a hydrogen-like model (on r2SCAN+rVV10's band mass) gives interstitial Cd (Cd_i) in Ga2BiP (I-42d) (remark: a hydrogen-like estimate) a donor level below the CBM of 0.00 eV and a depth of the defect's deepest level from the nearer band edge of 0.01 eV. r2SCAN+rVV10, against HSE06's band edges gives interstitial Pd (Pd_i) in HgGaSbTe (R3m) a donor level below the CBM of 0.16 eV and a depth of the defect's deepest level from the nearer band edge of 0.06 eV. a hydrogen-like model (on r2SCAN's band mass) predicts that interstitial Li (Li_i) in AgCuHgSnSe4 (I-4) (remark: a hydrogen-like estimate) has a donor level below the CBM of 0.00 eV and a depth of the defect's deepest level from the nearer band edge of 0.00 eV. r2SCAN, against HSE06's band edges predicts that Fe incorporated on the Ti sublattice (Fe_Ti) in layered perovskite Ca3Ti2O7 has a donor level below the CBM of 2.18 eV, an acceptor level above the VBM of 2.00 eV and a depth of the defect's deepest level from the nearer band edge of 2.00 eV. r2SCAN, against HSE06's band edges gives interstitial Co (Co_i) in monoclinic Y2MoO6 a donor level below the CBM of 0.69 eV and a depth of the defect's deepest level from the nearer band edge of 1.37 eV. r2SCAN+rVV10, against HSE06's band edges gives interstitial N in beta-GaS (P63/mmc) a donor level below the CBM of 2.33 eV, an acceptor level above the VBM of 0.42 eV and a depth of the defect's deepest level from the nearer band edge of 0.42 eV. a hydrogen-like model (on r2SCAN's band mass) predicts that interstitial Na (Na_i) in perovskite BaZrS3 (remark: a hydrogen-like estimate) has a donor level below the CBM of 0.00 eV and a depth of the defect's deepest level from the nearer band edge of 0.00 eV. r2SCAN, against HSE06's band edges gives Cr incorporated on the Ni sublattice (Cr_Ni) in Mg2Ni3O8 (C2/m) a donor level below the CBM of 1.18 eV, a depth of the defect's deepest level from the nearer band edge of 1.18 eV, a defect-related photoluminescence (PL) peak energy of 1.17 eV and a classical capture barrier of 1.32 eV. r2SCAN, against HSE06's band edges gives Fe incorporated on the Sc sublattice (Fe_Sc) in Sc4Hf3O12 (P-1) a donor level below the CBM of 4.67 eV, an acceptor level above the VBM of 3.49 eV and a depth of the defect's deepest level from the nearer band edge of 2.53 eV. a hydrogen-like model (on r2SCAN+rVV10's band mass) predicts that interstitial Cu (Cu_i) in Bi2OS2 (P4/nmm) (remark: a hydrogen-like estimate) has a donor level below the CBM of 0.00 eV and a depth of the defect's deepest level from the nearer band edge of 0.00 eV. r2SCAN+rVV10, against HSE06's band edges gives P incorporated on the Se sublattice (P_Se) in MgCdSe2 (P-4m2) a donor level below the CBM of 2.21 eV, an acceptor level above the VBM of 0.89 eV, a depth of the defect's deepest level from the nearer band edge of 0.89 eV, a defect-related photoluminescence (PL) peak energy of 1.26 eV and a classical capture barrier of 1.13 eV. r2SCAN, against HSE06's band edges gives In incorporated on the P sublattice (In_P) in beta-CdP2 (P43212) a donor level below the CBM of 1.54 eV, an acceptor level above the VBM of 1.39 eV, a depth of the defect's deepest level from the nearer band edge of 0.75 eV, a defect-related photoluminescence (PL) peak energy of 1.24 eV and a classical capture barrier of 2.51 eV. r2SCAN+rVV10, against HSE06's band edges gives Sn incorporated on the Se sublattice (Sn_Se) in SiSe2 (P21/c) a donor level below the CBM of 2.32 eV, an acceptor level above the VBM of 2.40 eV, a depth of the defect's deepest level from the nearer band edge of 0.92 eV, a defect-related photoluminescence (PL) peak energy of 1.91 eV and a classical capture barrier of 2.18 eV. a hydrogen-like model (on r2SCAN+rVV10's band mass) predicts that interstitial Cu (Cu_i) in Ag2SnTe2Se (Cmc21) (remark: a hydrogen-like estimate) has a donor level below the CBM of 0.01 eV and a depth of the defect's deepest level from the nearer band edge of 0.01 eV. r2SCAN, against HSE06's band edges predicts that interstitial H (H_i) in Cu2ZnGeTe4 (I-4) has a donor level below the CBM of 0.10 eV, a depth of the defect's deepest level from the nearer band edge of 0.10 eV, an acceptor level above the VBM of 0.44 eV and an E_f(H_i⁺, E_F = E_VBM) of 1.46 eV. r2SCAN, against HSE06's band edges predicts that Ni incorporated on the Ti sublattice (Ni_Ti) in HfTi3O8 (P2/c) has a donor level below the CBM of 3.47 eV, an acceptor level above the VBM of 1.68 eV and a depth of the defect's deepest level from the nearer band edge of 1.90 eV. r2SCAN, against HSE06's band edges gives interstitial N (N_i) in A-La2O3 a donor level below the CBM of 3.16 eV, an acceptor level above the VBM of 2.47 eV and a depth of the defect's deepest level from the nearer band edge of 2.47 eV. r2SCAN, against HSE06's band edges gives vanadium incorporated on the In sublattice in Ca3In2O6 (Pmc21) a donor level below the CBM of 0.99 eV and a depth of the defect's deepest level from the nearer band edge of 1.77 eV. r2SCAN, against HSE06's band edges predicts that interstitial C (C_i) in Zn2TaN3 (Cmc21) has a donor level below the CBM of 1.71 eV, an acceptor level above the VBM of 2.60 eV and a depth of the defect's deepest level from the nearer band edge of 1.71 eV. r2SCAN, against HSE06's band edges predicts that vanadium incorporated on the Ta sublattice in Li4TaNb3O12 (R3) has a donor level below the CBM of 3.87 eV, an acceptor level above the VBM of 3.54 eV, a depth of the defect's deepest level from the nearer band edge of 1.50 eV, a defect-related photoluminescence (PL) peak energy of 2.43 eV and a classical capture barrier of 1.33 eV. r2SCAN+rVV10, against HSE06's band edges predicts that interstitial Na (Na_i) in BaSn2S3 (P21/m) has a donor level below the CBM of 0.29 eV, an acceptor level above the VBM of 1.59 eV and a depth of the defect's deepest level from the nearer band edge of 0.29 eV. r2SCAN, against HSE06's band edges predicts that interstitial Na (Na_i) in Ga4TiO8 (C2/m) has a donor level below the CBM of 0.72 eV and a depth of the defect's deepest level from the nearer band edge of 0.72 eV. r2SCAN, against HSE06's band edges predicts that Ir incorporated on the Te sublattice (Ir_Te) in TeSeO4 (Ima2) has a donor level below the CBM of 3.11 eV, an acceptor level above the VBM of 2.02 eV and a depth of the defect's deepest level from the nearer band edge of 2.02 eV. r2SCAN, against HSE06's band edges gives interstitial S (S_i) in La2O2(O2) (C2/m) a donor level below the CBM of 3.59 eV, an acceptor level above the VBM of 3.24 eV and a depth of the defect's deepest level from the nearer band edge of 2.04 eV.